DFT results

Tl3Ce2USe6 (#12)
functional: r²SCAN+rVV10 shifted to the HSE06 gap
calculated absorption onset energy minus bandgap: 0.00 eV
E_onset (direct absorption, α = 10/μm): 1.58 eV
linear absorption coefficient (direct transitions, 589 nm): 5.2 per μm
ideal solar conversion efficiency of a 0.5 micron thick PV cell without phonon-assisted absorption: 31.4 %

BaSrOTe (#129)
functional: r²SCAN+rVV10 shifted to the HSE06 gap
calculated absorption onset energy minus bandgap: 0.20 eV
E_onset (direct absorption, α = 10/μm): 3.44 eV
linear absorption coefficient (direct transitions, 589 nm): 0.00 per μm
ideal solar conversion efficiency of a 0.5 micron thick PV cell without phonon-assisted absorption: 8.9 %

copper(II) tungstate (#14)
functional: r²SCAN shifted to the HSE06 gap
calculated absorption onset energy minus bandgap: 0.10 eV
E_onset (direct absorption, α = 10/μm): 2.60 eV
linear absorption coefficient (direct transitions, 589 nm): 0.00 per μm
ideal solar conversion efficiency of a 0.5 micron thick PV cell without phonon-assisted absorption: 15.6 %

ordered BaTe0.75S0.25 (#13)
functional: r²SCAN+rVV10 shifted to the HSE06 gap
calculated absorption onset energy minus bandgap: 0.35 eV
E_onset (direct absorption, α = 10/μm): 2.92 eV
linear absorption coefficient (direct transitions, 589 nm): 0.00 per μm
ideal solar conversion efficiency of a 0.5 micron thick PV cell without phonon-assisted absorption: 8.5 %

FeTi2O2(PO4)2 (#14)
functional: r²SCAN+U shifted to the HSE06 gap
calculated absorption onset energy minus bandgap: 0.09 eV
E_onset (direct absorption, α = 10/μm): 4.15 eV
linear absorption coefficient (direct transitions, 589 nm): 0.00 per μm
ideal solar conversion efficiency of a 0.5 micron thick PV cell without phonon-assisted absorption: 7.3 %

cadmium telluride (#87)
functional: r²SCAN+rVV10 shifted to the HSE06 gap
calculated absorption onset energy minus bandgap: 0.16 eV
E_onset (direct absorption, α = 10/μm): 2.79 eV
linear absorption coefficient (direct transitions, 589 nm): 2.8 per μm
ideal solar conversion efficiency of a 0.5 micron thick PV cell without phonon-assisted absorption: 24.6 %

RbK3Au2Bi2 (Pm)
functional: r²SCAN+rVV10 shifted to the HSE06 gap
calculated absorption onset energy minus bandgap: 0.38 eV
E_onset (direct absorption, α = 10/μm): 2.12 eV
linear absorption coefficient (direct transitions, 589 nm): 8.3 per μm
ideal solar conversion efficiency of a 0.5 micron thick PV cell without phonon-assisted absorption: 22.0 %

LaCuTe2 (P21/c)
functional: r²SCAN+rVV10 shifted to the HSE06 gap
calculated absorption onset energy minus bandgap: 0.77 eV
E_onset (direct absorption, α = 10/μm): 1.75 eV
linear absorption coefficient (direct transitions, 589 nm): 17 per μm
ideal solar conversion efficiency of a 0.5 micron thick PV cell without phonon-assisted absorption: 7.9 %

Rb2Te3 (Immm)
functional: r²SCAN+rVV10 shifted to the HSE06 gap
calculated absorption onset energy minus bandgap: 0.63 eV
E_onset (direct absorption, α = 10/μm): 2.09 eV
linear absorption coefficient (direct transitions, 589 nm): 12 per μm
ideal solar conversion efficiency of a 0.5 micron thick PV cell without phonon-assisted absorption: 15.3 %

Ag2Hg2Te3O12 (P21/c)
functional: r²SCAN shifted to the HSE06 gap
calculated absorption onset energy minus bandgap: 0.20 eV
E_onset (direct absorption, α = 10/μm): 3.76 eV
linear absorption coefficient (direct transitions, 589 nm): 1.6 per μm
ideal solar conversion efficiency of a 0.5 micron thick PV cell without phonon-assisted absorption: 23.8 %

PdSb2S4 (#14)
functional: r²SCAN+rVV10 shifted to the HSE06 gap
calculated absorption onset energy minus bandgap: 0.29 eV
E_onset (direct absorption, α = 10/μm): 2.22 eV
linear absorption coefficient (direct transitions, 589 nm): 4.5 per μm
ideal solar conversion efficiency of a 0.5 micron thick PV cell without phonon-assisted absorption: 22.4 %

SrCa2SbN (#123)
functional: r²SCAN shifted to the HSE06 gap
calculated absorption onset energy minus bandgap: 0.08 eV
E_onset (direct absorption, α = 10/μm): 2.40 eV
linear absorption coefficient (direct transitions, 589 nm): 4.7 per μm
ideal solar conversion efficiency of a 0.5 micron thick PV cell without phonon-assisted absorption: 28.3 %